Calculated properties

| Compound | Symmetry | Case | Method | Remark | Result |
|---|---|---|---|---|---|
| willemite-II Si3N4 | - | neutral point defect V_N, 28 atoms/cell | DFT-PBE | - | total spin magnetic moment of the cell 1 μB; maximum local spin moment 0.265 μB |
| (11-20) Ga5N2P2As surface | R3m, No. 160 | film 5.4 angstroms in thickness | DFT-PBE | doubtful: it includes the strain energy of another functional's geometry | surface energy σ 0.45 J/m² |
| (010) Al3PAs2 surface | Cc, No. 9 | film 17.9 angstroms in thickness | revPBE | - | computed band gap 0.98 eV |
| Au3Y3Se5S | R3, No. 146 | - | DFT-PBE | - | cell volume per atom 27.3 Å³ per atom |
| CuAu-ordered Ga0.5Al0.5N | - | point defect S_N, 1 in every 16 substituted | DFT-PBE | - | cell parameter a 3.213 Å; length of lattice vector c 4.530 Å; mean dopant-site bond length (CN = 4) 2.304 Å; lattice volume change on a per-atom basis 4.432 % |
| PtNiSi2 | Pmn21 | In substituting for Si (site 2 of 2), 25% In | DFT-PBE | - | mean density of states in a window of roughly ±0.4 eV centred on E_F 0.393 states/eV per atom |
| Rb2SnF6 | P-3m1 | - | PBE0@PBE | - | computed band gap 8.27 eV |
| Nb2W2S5Se3 | P3m1, No. 156 | vanadium-for-tungsten substitution (next to 3 S and 3 Se), 12.5% V substitution | GFN1-xTB (tight binding) | - | mean density of states in a window of roughly ±0.4 eV centred on E_F 0.630 states/eV per atom |
| InGaBAs3 | P3m1, No. 156 | neutral point defect V_As (next to 3 B and 1 In), 24 atoms/cell | DFT-PBEsol | - | average outward displacement of the defect's nearest neighbors 0.575 Å; maximum host-atom displacement 1.135 Å |
| Ca2SeTe | R3m | (11-20) surface, 9.5 Å film | rev-vdW-DF2 | - | ionisation energy 5.31 eV |
| PtNi3Si4 | R3, No. 146 | point defect Al_Si (next to 6 Ni, 1 Pt and 6 Si), 6.25% Al substitution | DFT-PBE | - | cell parameter a 6.544 Å; length of lattice vector c 8.046 Å; mean dopant-site bond length (CN = 13) 2.688 Å; lattice volume change on a per-atom basis 0.054 % |
| SnGe | F-43m | B substituting for Sn, 1 in 16 | DFT-PBEsol | - | cell parameter a 6.015 Å; mean dopant-site bond length (CN = 4) 2.148 Å; lattice volume change on a per-atom basis -4.574 % |
| K2TaNbO6 | P4/mmm, No. 123 | neutral point defect H_i, 40 atoms/cell | DFT (r2SCAN) | - | computed gap between the highest occupied and lowest unoccupied levels 0.170 eV |
| (11-20) ordered ZnS0.5Se0.5 surface | P3m1, No. 156 | film 5.8 angstroms in thickness | DFT-PBEsol | - | E_vac − E_CBM 3.53 eV |
| HfSnO4 | F-43m, No. 216 | neutral point defect V_O, 24 atoms/cell | DFT-PBE | - | average outward displacement of the defect's nearest neighbors -0.270 Å; maximum host-atom displacement 0.404 Å |
| (11-20) AgBiS2 surface | R-3m, No. 166 | film 4.1 angstroms in thickness | PET-OMat-S+D3(BJ) (machine-learned potential) | - | surface energy σ 0.31 J/m² |
| GeSb2S2Te2 | R3m, No. 160 | neutral point defect V_Ge, vs. pure elements, 28 atoms/cell | vdW-DF | doubtful: it includes the strain energy of another functional's geometry | formation energy 1.10 eV |
| SnGeSeTe | Pmc21, No. 26 | isolated sheet, 1-layer-thick film | DFT (LDA) | doubtful | E_vac − E_CBM 3.77 eV |
| Al2GaB3N3P3 | P31m, No. 157 | - | BLYP | - | computed band gap 1.17 eV |
| LuVSe4 | I41/amd, No. 141 | - | SevenNet-0 (machine-learned potential) | - | frequency of the highest optical mode at Γ in the computed cell 346.6 cm-1 |
| SnGe4C | P3m1, No. 156 | neutral point defect V_Ge (next to 4 Ge), 24 atoms/cell | DFT (LDA) | - | mean density of states in a window of roughly ±0.4 eV centred on E_F 0.265 states/eV per atom |
| InN | - | point defect C_N, 25% C substitution | DFT (r2SCAN) | doubtful | total spin magnetic moment of the cell 0.330 μB; maximum local spin moment 0.104 μB |
| (010) ordered Sb2S1.5Te1.5 surface | C2/m, No. 12 | film 6.1 angstroms in thickness | DFT (LDA) | doubtful | electron work function 4.81 eV |
| Li3Al2GaO6 | P31m, No. 157 | - | DFT-PBE | - | computed band gap 1.37 eV |